## EuAuAs (P63/mmc), (11-20) surface, 6.6 Å film
PBEsol results
density of states within about 0.2 eV of the Fermi energy: 2.236 states/eV per atom
spin polarization near the Fermi level: 91.44 %
max. atomic spin moment ms: 6.813 μ_B

## Bi1 Fe1 O6 Pb2 (C2/m)
r²SCAN results
remark: not the ground state
density of states within about 0.2 eV of the Fermi energy: 0.027 states/eV per atom
spin polarization near the Fermi level: 41.60 %
max. atomic spin moment ms: 2.569 μ_B